Computed values

Task: estimate the PBEsol on r²SCAN geometries result for Na migration by the interstitial mechanism in Nb2N (P-31m) (remark: not checked against measurements).
Answer: E_m in the (001) plane 0.55 eV, E_m (3D) 1.27 eV and solution energy at the highest saddle point, relative to bulk Na 8.34 eV